DFT results

1. Cd-doped wurtzite ZnS with Cd on 8.33% of cation sites, zero stress, one Zn44Cd4S48 special quasirandom structure (SQS), single-domain: r2SCAN (remark: not checked against measurements) piezoelectric constant e33 0.19 C/m², piezoelectric constant e31 -0.16 C/m², piezoelectric constant e15 -0.12 C/m², piezoelectric constant e31,f of a clamped film -0.22 C/m²
2. polar orthorhombic Hf0.5Zr0.5O2 (Pca2₁) with N on 3.12% of anion sites, charge-compensated by vacancies on 1.56% of O sites, one Hf16Zr16O61N2 quasi-random supercell as a single-domain (111) film, equibiaxial strain of 0%, Voigt axes set with 1 on the long axis and 3 on the polarization vector counted from the fluorite structure: r2SCAN+rVV10 (remark: not checked against measurements) piezoelectric constant e33 -1.17 C/m², piezoelectric constant e31 -1.37 C/m², piezoelectric constant e32 -1.46 C/m², piezoelectric constant e15 -0.19 C/m², piezoelectric constant e24 0.65 C/m²
3. polar Pca2₁ phase of ZrO2 with 18.8 cat.% Tb and compensating vacancies on 4.69% of O sites, at zero stress, single quasirandom Zr26Tb6O61 supercell without domain walls, tensor axes: 1 long axis, 3 along P (P = 0 in fluorite): PBEsol (remark: not checked against measurements; the polar phase is strongly distorted; a more distorted form of the stress-free polar phase is lower) piezoelectric constant e33 -0.18 C/m², piezoelectric constant e31 0.60 C/m², piezoelectric constant e32 -0.22 C/m², piezoelectric constant e15 0.22 C/m², piezoelectric constant e24 0.82 C/m²
4. Al- and Cl-doped o-ZrO2 (Pca2₁), Al on 3.12% of cation sites and Cl on 1.56% of anion sites, at zero stress, single quasirandom Zr31AlO63Cl supercell without domain walls, tensor axes: 1 long axis, 3 along P (P = 0 in fluorite): r2SCAN (remark: not checked against measurements) piezoelectric constant e33 -1.68 C/m², piezoelectric constant e31 -2.36 C/m², piezoelectric constant e32 -2.08 C/m², piezoelectric constant e15 -0.40 C/m², piezoelectric constant e24 0.66 C/m²
5. Pca21 ZrO2 with Se replacing 3.12% of the anions, fully relaxed Zr32O62Se2 supercell, single-domain, x_1 along the long axis and x_3 along P, with P referenced to fluorite: HSE06 (remark: not checked against measurements) piezoelectric constant e33 -1.50 C/m², piezoelectric constant e31 -1.84 C/m², piezoelectric constant e32 -2.27 C/m², piezoelectric constant e15 -0.32 C/m², piezoelectric constant e24 0.59 C/m²
6. wurtzite-phase ZnO in which sulfur occupies 8.33% of the anion positions, fully relaxed Zn48O44S4 supercell, single-domain: r2SCAN+rVV10 (remark: not checked against measurements) piezoelectric constant e33 1.25 C/m², piezoelectric constant e31 -0.62 C/m², piezoelectric constant e15 -0.50 C/m², piezoelectric constant e31,f of a clamped film -1.25 C/m²
7. La- and F-doped o-HfO2 (Pca2₁), La on 12.5% of cation sites and F on 6.25% of anion sites, at zero stress, single quasirandom Hf28La4O60F4 supercell without domain walls, tensor axes: 1 long axis, 3 along P (P = 0 in fluorite): r2SCAN+rVV10 (remark: not checked against measurements) piezoelectric constant e33 -1.11 C/m², piezoelectric constant e31 -1.46 C/m², piezoelectric constant e32 -1.11 C/m², piezoelectric constant e15 -0.18 C/m², piezoelectric constant e24 0.57 C/m²
8. Sr,W-codoped polar orthorhombic ZrO2 (Pca2₁) with 6.25% Sr and 6.25% W on the cation sites, at zero stress, single quasirandom Zr28Sr2W2O64 supercell without domain walls, tensor axes: 1 long axis, 3 along P (P = 0 in fluorite): r2SCAN+rVV10 (remark: not checked against measurements) piezoelectric constant e33 -2.12 C/m², piezoelectric constant e31 -2.40 C/m², piezoelectric constant e32 -2.08 C/m², piezoelectric constant e15 -0.29 C/m², piezoelectric constant e24 0.80 C/m²
9. polar Pca2₁ phase of HfO2 with 6.25 cat.% Ho and compensating vacancies on 1.56% of O sites, at zero stress, single quasirandom Hf30Ho2O63 supercell without domain walls, tensor axes: 1 long axis, 3 along P (P = 0 in fluorite): PBEsol (remark: not checked against measurements) piezoelectric constant e33 -1.27 C/m², piezoelectric constant e31 -1.32 C/m², piezoelectric constant e32 -1.34 C/m², piezoelectric constant e15 -0.19 C/m², piezoelectric constant e24 0.65 C/m²
10. cation-deficient wurtzite Zn0.67Mg0.33O with 4.17% of cation sites vacant to compensate Ti on 4.17% of cation sites, zero stress, one Zn28Mg16Ti2O48 special quasirandom structure (SQS), single-domain: LDA (remark: not checked against measurements) piezoelectric constant e33 2.03 C/m², piezoelectric constant e31 -0.40 C/m², piezoelectric constant e15 -0.43 C/m², piezoelectric constant e31,f of a clamped film -2.02 C/m²
11. Ca-doped wurtzite ZnS with Ca on 8.33% of cation sites, zero stress, one Zn44Ca4S48 special quasirandom structure (SQS), single-domain: HSE06 (remark: not checked against measurements) piezoelectric constant e33 0.44 C/m², piezoelectric constant e31 -0.18 C/m², piezoelectric constant e15 -0.11 C/m², piezoelectric constant e31,f of a clamped film -0.36 C/m²
12. polar orthorhombic (Pca21) HfO2 with Ba on 6.25% of the cation sites and compensating vacancies on 3.12% of the O sites, (111) film at +2% biaxial strain, one quasi-random Hf30Ba2O62 cell, single domain, axis 1 the long one and 3 along the polarization as counted from fluorite: r2SCAN+rVV10 (remark: not checked against measurements; functionals disagree widely) piezoelectric constant e33 -1.30 C/m²
13. Mg,W-codoped polar orthorhombic HfO2 (Pca2₁) with 6.25% Mg and 6.25% W on the cation sites, at zero stress, single quasirandom Hf28Mg2W2O64 supercell without domain walls, tensor axes: 1 long axis, 3 along P (P = 0 in fluorite): r2SCAN+rVV10 (remark: not checked against measurements) piezoelectric constant e33 -1.47 C/m², piezoelectric constant e31 -2.06 C/m², piezoelectric constant e32 -1.48 C/m², piezoelectric constant e15 -0.32 C/m², piezoelectric constant e24 0.64 C/m²
14. polar orthorhombic (Pca21) HfO2 with Si on 3.12% of the cation sites and Ce on 3.12% of the cation sites, stress-free, one quasi-random Hf30SiCeO64 cell, single domain, axis 1 the long one and 3 along the polarization as counted from fluorite: r2SCAN (remark: not checked against measurements) piezoelectric constant e33 -1.46 C/m², piezoelectric constant e31 -2.19 C/m², piezoelectric constant e32 -1.45 C/m², piezoelectric constant e15 -0.42 C/m², piezoelectric constant e24 0.93 C/m²
15. Si,Sn-codoped polar orthorhombic ZrO2 (Pca2₁) with 3.12% Si and 3.12% Sn on the cation sites, at zero stress, single quasirandom Zr30SiSnO64 supercell without domain walls, tensor axes: 1 long axis, 3 along P (P = 0 in fluorite): LDA (remark: not checked against measurements) piezoelectric constant e33 -2.09 C/m², piezoelectric constant e31 -1.89 C/m², piezoelectric constant e32 -2.04 C/m², piezoelectric constant e15 -0.30 C/m², piezoelectric constant e24 0.92 C/m²
16. polar orthorhombic (Pca21) ZrO2 with Zn on 6.25% of the cation sites and W on 6.25% of the cation sites, stress-free, one quasi-random Zr28Zn2W2O64 cell, single domain, axis 1 the long one and 3 along the polarization as counted from fluorite: r2SCAN (remark: not checked against measurements) piezoelectric constant e33 -1.93 C/m², piezoelectric constant e31 -3.28 C/m², piezoelectric constant e32 -2.40 C/m², piezoelectric constant e15 -0.44 C/m², piezoelectric constant e24 0.71 C/m²
17. sodium- and yttrium-codoped wurtzite ZnO, with 16.7% and 16.7% of cation sites occupied, respectively, zero stress, one Zn32Na8Y8O48 special quasirandom structure (SQS), single-domain: HSE06 (remark: not checked against measurements; functionals disagree widely) piezoelectric constant e33 2.28 C/m²
18. Mg-doped wurtzite ZnS with Mg on 41.7% of cation sites, zero stress, one Zn28Mg20S48 special quasirandom structure (SQS), single-domain: HSE06 (remark: not checked against measurements) piezoelectric constant e33 0.36 C/m², piezoelectric constant e31 -0.19 C/m², piezoelectric constant e15 -0.15 C/m², piezoelectric constant e31,f of a clamped film -0.32 C/m²
19. polar Pca2₁ phase of ZrO2 with 6.25 cat.% Na and compensating vacancies on 4.69% of O sites, at zero stress, single quasirandom Zr30Na2O61 supercell without domain walls, tensor axes: 1 long axis, 3 along P (P = 0 in fluorite): r2SCAN (remark: not checked against measurements) piezoelectric constant e33 -0.63 C/m², piezoelectric constant e31 -0.86 C/m², piezoelectric constant e32 -1.42 C/m², piezoelectric constant e15 0.00 C/m², piezoelectric constant e24 0.60 C/m²
20. polar orthorhombic (Pca21) HfO2 with Sn on 6.25% of the cation sites, one Hf30Sn2O64 quasi-random supercell as a single-domain (001) film, equibiaxial strain of 0%, Voigt axes set with 1 on the long axis and 3 on the polarization vector counted from the fluorite structure: r2SCAN+rVV10 (remark: not checked against measurements) piezoelectric constant e33 -1.61 C/m², piezoelectric constant e31 -2.00 C/m², piezoelectric constant e32 -1.56 C/m², piezoelectric constant e15 -0.32 C/m², piezoelectric constant e24 0.55 C/m²
21. Al,P-codoped polar orthorhombic Hf0.5Zr0.5O2 (Pca2₁) with 6.25% Al and 6.25% P on the cation sites, at zero stress, single quasirandom Hf14Zr14Al2P2O64 supercell without domain walls, tensor axes: 1 long axis, 3 along P (P = 0 in fluorite): r2SCAN (remark: not checked against measurements; functionals disagree widely) piezoelectric constant e33 -1.35 C/m²